DFT results

formula; case; theory; remark; core-level Hf 4f7/2 binding-energy shift (relative to the substrate's own line) [eV]; initial-state part of the Hf 4f7/2 shift (relative to the substrate's own line) [eV]; final-state (screening) part of the Hf 4f7/2 shift (relative to the substrate's own line) [eV]
hydroxylated m-HfO₂(1̄11) with terminal and bridging OH coverages of 2.3 and 2.3 nm⁻²; "surface Hf atom (bonded to 6 O, and to N of the adsorbate; 1.8 Å below the adsorbate-free surface's top heavy atom) beside the adsorbed product of the step O-Zr(C5H5)(NMe2)2* + H2O → O-Zr(C5H5)(NMe2)(OH)* + HNMe2 (earlier: ZrCp(NMe2)3 binds at O-H and loses NMe2 as HNMe2), 0.76 nm⁻² coverage"; r2SCAN ΔSCF on r2SCAN+rVV10 geometries; "its lab check passed, but had no case like this; the product may have lower forms; less sure for a transition metal in a compound"; 0.02; 0.04; -0.02